Computed values

Q: What does LAK on r2SCAN geometries give for an In atom (with a share of the trapped electrons; neighbours O at 2.05, 2.16 and 2.30 Å; nearest metal In at 2.76 Å; 2.13 Å from the defect) at an O vacancy (charge 0; the missing O was bonded to 2 In and 2 Zn; nearest metals In at 2.1 Å, In at 2.1 Å, Zn at 2.5 Å, Zn at 2.6 Å and Ga at 3.7 Å) in amorphous InGaZnO4 of low density (5.24 g/cm³) (remark: such values missed their lab check, which had only other elements; a learned potential made the glass; includes a lasting rearrangement of the glass)?
A: The nuclear quadrupole interaction constant C_Q(¹¹⁵In) is -367 MHz and the asymmetry parameter η of the electric field gradient tensor is 0.64.